Computed values

tetragonal Nb₄N₃ (space group I4/mmm), copper diffusing by the vacancy mechanism, substituting for Nb, as a complex with a vacant Nb site
functional: RPBE on r2SCAN geometries
remark: not checked against measurements
solute–vacancy binding energy (positive = attractive): 0.23 eV

cubic tantalum(IV) carbide (space group Fm3̄m), nickel diffusing by the vacancy mechanism, substituting for Ta, as a complex with a vacant Ta site
functional: RPBE on r2SCAN geometries
remark: not checked against measurements
solute–vacancy binding energy (positive = attractive): -0.13 eV

tetragonal copper dialuminide (space group I4/mcm), titanium diffusing by the vacancy mechanism, substituting for Al, as a complex with a vacant Al site
functional: optB86b-vdW on r2SCAN geometries
remark: not checked against measurements
solute–vacancy binding energy (positive = attractive): 0.72 eV

RuAl (space group Pm-3m), Co migration by the vacancy mechanism, on Al's site, paired with a vacancy of Al
functional: DFT-r2SCAN
remark: not checked against measurements; the vacancy wasn't relaxed in its final electronic state
solute–vacancy binding energy (positive = attractive): 0.10 eV